Computed values

When a surface Zn atom (bonded to 4 O; 1.4 Å below the adsorbate-free surface's top heavy atom; one of 3 alike) beside intact adsorbed SiMe2(NMe2)2 on (0001) face of wurtzite-structure ZnO after hydroxylation, carrying 5.6 OH bridges per nm² (adsorbate coverage of 0.92 per nm²) is calculated with r2SCAN on r2SCAN+rVV10 geometries (remark: the slab has an unscreened polarization field; a bond of the surface opens), the ground-state Bader charge of Zn is 1.30 e and the final-state partial charge on Zn from Bader analysis, including the charge of the core hole is 1.88 e.
When interstitial Zn in amorphous Ru37Ta37N26 (relaxed from the largest voids, site-averaged) is calculated with r2SCAN (remark: a learned potential made the glass), the QTAIM charge of Zn at the saddle point of the hop with the smallest migration barrier is 0.44 e, the volume of the Bader basin of Zn at the easiest hop's saddle is 11.8 Å³, the Zn magnetic moment at the saddle point of the easiest hop is 0 Bohr magnetons and the NN distance of Zn (saddle point, lowest-barrier hop) is 2.04 angstrom.
When vacancy-mediated zinc diffusion in molybdenum phosphide (P-6m2) (occupying the P lattice site, associated with a missing P atom) is calculated with r2SCAN, the Bader charge on Zn at the saddle point is -0.19 e, the transition-state zinc magnetic moment is 0 Bohr magnetons, the V_rel (saddle point) is -0.9 Å³, the nearest zinc-molybdenum distance at the transition state is 2.53 angstrom and the nearest zinc-phosphorus distance at the transition state is 3.08 angstrom.
When vacancy-mediated zinc diffusion in ditantalum nitride (P-31m) (occupying the Ta lattice site, associated with a missing Ta atom) is calculated with r2SCAN, the Bader charge of Zn in the lowest-energy configuration is 0.23 e, the magnetic moment of Zn in the lowest-energy state is 0 Bohr magnetons, the defect-induced volume change upon relaxation, lowest-energy state is -4.9 Å³, the shortest Zn-N distance in the lowest-energy state is 2.25 angstrom and the shortest Zn-Ta distance in the lowest-energy state is 2.83 angstrom.